1. Ta4AlC3 MAX phase: HISS+SOC density of states within about 0.4 eV of the Fermi energy 0.262 states/eV per atom
2. Mg4IrNiIn2 (P-6m2): r2SCAN+rVV10 density of states within about 0.4 eV of the Fermi energy 0.476 states/eV per atom
3. CoNi2Cu (I-4m2), neutral Cu-on-Ni antisite defect (site 1 of 2), calculated in a cell of 36 atoms: DFT (PBEsol) density of states within about 0.4 eV of the Fermi energy 1.174 states/eV per atom, spin polarization around the Fermi energy -65.17 %, total spin moment m_s of the cell 24.33 μ_B, maximum atom-resolved spin moment 1.706 μ_B
4. Pt5CuP (P4/mmm), neutral N interstitial, calculated in a cell of 28 atoms: r2SCAN+SOC density of states within about 0.4 eV of the Fermi energy 0.566 states/eV per atom
5. SrAuAs (P-6m2), Hg incorporated on the Au sublattice (site 2 of 2), 1 in every 12 substituted: hybrid DFT (HSE06) density of states within about 0.4 eV of the Fermi energy 0.129 states/eV per atom
6. Ba2Ru3O10 (P-1), neutral O vacancy (site 2 of 4), 30-atom cell: hybrid DFT (HSE06) density of states within about 0.4 eV of the Fermi energy 0.234 states/eV per atom
7. Mg15Mn (P-6m2), Au substituting for Mg (site 2 of 5), 1 in 30: hybrid DFT (HSE06) density of states within about 0.4 eV of the Fermi energy 0.345 states/eV per atom, spin polarization around the Fermi energy -4.99 %, maximum atom-resolved spin moment 4.640 μ_B
8. Ca2ScRh7P3 (I-4m2): HSE12s density of states within about 0.4 eV of the Fermi energy 0.457 states/eV per atom
9. Zr5Sb3As (P63/mcm), Pb substituting for Sb, 1 in 12: r2SCAN+SOC density of states within about 0.4 eV of the Fermi energy 0.518 states/eV per atom
10. L10 CoPt (P4/mmm), Lu incorporated on the Pt sublattice, 1 in every 16 substituted: hybrid DFT (HSE06) density of states within about 0.4 eV of the Fermi energy 0.320 states/eV per atom, spin polarization around the Fermi energy -38.86 %, total spin moment m_s of the cell 41.01 μ_B, maximum atom-resolved spin moment 2.453 μ_B
11. B2 ScPd, neutral Pd vacancy, calculated in a cell of 32 atoms: hybrid DFT (HSE06) density of states within about 0.4 eV of the Fermi energy 0.518 states/eV per atom
12. HfTi3C2Si2 (Pm), neutral C vacancy (next to 1 Hf and 5 Ti), 32-atom cell: DFT (r2SCAN) density of states within about 0.4 eV of the Fermi energy 0.496 states/eV per atom
13. TaSi2C3 (Cm), neutral C-on-Si antisite defect (site 4 of 4), calculated in a cell of 36 atoms: hybrid DFT (HSE06) density of states within about 0.4 eV of the Fermi energy 0.163 states/eV per atom
14. Zr2TiGa2 (C2/m), Sc incorporated on the Ti sublattice, 1 in every 7 substituted: DFT (PBEsol) density of states within about 0.4 eV of the Fermi energy 0.922 states/eV per atom
15. V4Ru8GaSi3 (Pmmm): DFT (r2SCAN) density of states within about 0.4 eV of the Fermi energy 0.506 states/eV per atom, spin polarization around the Fermi energy 52.19 %, maximum atom-resolved spin moment 1.002 μ_B, ΔH_mix relative to VRu2Ga (P42/mmc) and VRu2Si (P42/mmc) -3.429 meV/atom
16. Y3PtAu2In3 (P31m): hybrid DFT (HSE06) density of states within about 0.4 eV of the Fermi energy 0.415 states/eV per atom
17. Ir3Ni5Si8 (Cm), Pt incorporated on the Ir sublattice (6-fold site), 1 in every 6 substituted: DFT-LDA density of states within about 0.4 eV of the Fermi energy 0.255 states/eV per atom
18. Sn2Si5C6Ge (Cm): mBEEF density of states within about 0.4 eV of the Fermi energy 0.091 states/eV per atom
19. ZrTa3Pt2Ge4 (Cm): r2SCAN+SOC density of states within about 0.4 eV of the Fermi energy 0.351 states/eV per atom
20. TaNb4Si3 (C2/c), In incorporated on the Si sublattice (next to 8 Nb and 2 Si), 1 in every 12 substituted: GAM density of states within about 0.4 eV of the Fermi energy 0.589 states/eV per atom
21. Sr2Pd3ZnSi4 (P-4m2), As substituting for Si (site 2 of 3), 25% As: rev-vdW-DF2 density of states within about 0.4 eV of the Fermi energy 0.432 states/eV per atom
22. La3Ru2 (R-3c), K substituting for La, 1 in 18: DFT (PBEsol) density of states within about 0.4 eV of the Fermi energy 0.670 states/eV per atom
23. CsCl-type PdIn, W incorporated on the In sublattice, 1 in every 16 substituted: BEEF-vdW density of states within about 0.4 eV of the Fermi energy 0.494 states/eV per atom
24. Y3GaO (Pm-3m), neutral Y vacancy, calculated in a cell of 40 atoms: OFR2 density of states within about 0.4 eV of the Fermi energy 0.559 states/eV per atom